Simulation summary

* monoclinic Ir2Cu2Pt (No. 12): HSE06 (remark: without LO-TO splitting) top optical phonon 230 cm⁻¹
* cubic Y6AlGaN2 (No. 225): r²SCAN (remark: without LO-TO splitting) top optical phonon 441 cm⁻¹